Calculated properties

formula & symmetry & system & method & remark & result \\
\hline
cubic In$_{6}$Ga$_{2}$PtO$_{8}$ & Fm$\bar{3}$m & lead atom occupying a gallium lattice site, 1 out of 4 & r2SCAN & - & calculated maximum gap around the Fermi energy 1.920 eV; calculated HOMO-LUMO gap 0.000 eV \\
orthorhombic PtAu$_{4}$Ag & Cmc2$_{1}$ & - & rMS-RPBEl & - & calculated energy band gap 0.00 eV \\
β-Nb$_{2}$C & P$\bar{3}$1m & hafnium atom occupying a niobium lattice site, 1 out of 18 & PBEsol & - & energy of substitution 0.02 eV \\
orthorhombic Ta$_{5}$W & Cmmm & - & EAM (force field) & - & cell volume per atom 17.6 Å³ per atom \\
tetragonal MnPd$_{12}$Sb$_{3}$ & P4/mmm & neutral palladium vacancy (site 2 of 5), supercell size: 32 atoms & r2SCAN & - & density of states within about 0.4 eV of the Fermi energy 0.419 states/eV per atom; spin polarization around the Fermi energy -5.38 %; M$_{tot}$ per cell 9.846 μB; maximum atom-resolved spin moment 4.206 μB \\
monoclinic AgAu$_{3}$Sn(001) & C2/c & 9.7 Å thick film & r2SCAN & doubtful: it includes the strain energy of another functional's geometry & specific surface energy 0.53 J/m2 \\
Ba2Pd3In & R-3m & neutral In vacancy, 24-atom cell, from the pure elements & SevenNet-0 (machine-learned potential) & - & defect formation enthalpy ΔH$_{f}$ 1.57 eV \\
orthorhombic Sr$_{2}$ZnPAs & Cmc2$_{1}$ & - & HISS & - & calculated energy band gap 1.62 eV \\
tetragonal HfAuAg & P4/nmm & neutral antisite silver on the gold sublattice, supercell size: 24 atoms & optB88-vdW & - & density of states within about 0.4 eV of the Fermi energy 0.403 states/eV per atom \\
trigonal ordered Rb$_{0.5}$K$_{0.5}$ZnP(11$\bar{2}$0) & P$\bar{3}$m1 & 6.1 Å thick film & PBEsol & - & electron affinity 2.76 eV \\
tetragonal ZrNi$_{2}$Si$_{2}$ & I4/mmm & palladium atom occupying a zirconium lattice site, 1 out of 5 & BLYP & - & density of states within about 0.4 eV of the Fermi energy 0.573 states/eV per atom \\
monoclinic ordered CuAlS$_{1.5}$Se$_{0.5}$ & C2 & lead atom occupying an aluminum lattice site, 1 out of 8 & r2SCAN & - & energy of substitution 2.98 eV \\